DFT results

Crystal, Space group, Theory, Remark, "E_mix (ref. HfZr3O8 and HfTi3O8, both Amm2) [meV per atom]"
HfZr2TiO8, #38, PBE, doubtful: it includes the strain energy of another functional's geometry, 35.94
HfZrTi2O8, #38, PBEsol, doubtful: the cell and its end members may not have kept one structure, 43.61